Simulation summary

## cubic NiDySb (F-43m, cubic), Hf incorporated on the Dy sublattice (Hf_{Dy}), 25% Hf doping
PBEsol results
spin polarisation of the electronic states near the Fermi level: -90.66 %
total magnetic moment per cell: 14.04 μ_B
maximum atom-resolved spin moment: 4.690 μ_B

## orthorhombic FeCo(010) (Cmmm, orthorhombic), 4.0 Å slab
PBE results
spin polarisation of the electronic states near the Fermi level: -64.97 %
maximum atom-resolved spin moment: 2.909 μ_B

## tetragonal NiCo2Nb (P4/mmm, tetragonal)
PBEsol results
remark: doubtful: the average over energy may be far from the value at the Fermi level itself, and can even change the other way
spin polarisation of the electronic states near the Fermi level: -34.66 %

## hexagonal AlCo(11-20) (P-6m2, hexagonal), 4.1 Å slab
LDA results
remark: doubtful
spin polarisation of the electronic states near the Fermi level: -53.81 %

## Al2CuCo, (110) thin film, thickness ≈ 10 Å
PBE results
remark: doubtful
spin polarisation of the electronic states near the Fermi level: -16.10 %

## orthorhombic Ni3Co3Fe2 (Pmmm, orthorhombic), Pt incorporated on the Co sublattice (Pt_{Co}) (next to 2 Co, 4 Fe and 6 Ni), 8.33% Pt doping
r²SCAN results
spin polarisation of the electronic states near the Fermi level: -61.16 %
total magnetic moment per cell: 50.93 μ_B
maximum atom-resolved spin moment: 3.032 μ_B

## HfVO4 (P-421m), (100) surface, 4.7 Å film
WC results
remark: doubtful: differences from other cells or methods may come from unequal k-meshes, smearings or other settings
spin polarisation of the electronic states near the Fermi level: 99.96 %

## monoclinic SnVSe4 (P2/m, monoclinic), Br incorporated on the Se sublattice (Br_{Se}) (next to 2 Sn and 1 V), 25% Br doping
rev-vdW-DF2 results
remark: doubtful
spin polarisation of the electronic states near the Fermi level: 31.54 %
total magnetic moment per cell: 0.341 μ_B
maximum atom-resolved spin moment: 0.494 μ_B

## CoAgAl2 (P4/mmm), (110) surface, 6.0 Å film
LDA results
remark: doubtful
spin polarisation of the electronic states near the Fermi level: -9.00 %
maximum atom-resolved spin moment: 0.173 μ_B

## orthorhombic RuCaO3(100) (Pnma, orthorhombic), 8.3 Å slab
r²SCAN results
spin polarisation of the electronic states near the Fermi level: -98.59 %
maximum atom-resolved spin moment: 1.057 μ_B

## cubic InCuAuCo (F-43m, cubic)
AM05 results
remark: doubtful
spin polarisation of the electronic states near the Fermi level: -43.65 %
maximum atom-resolved spin moment: 0.808 μ_B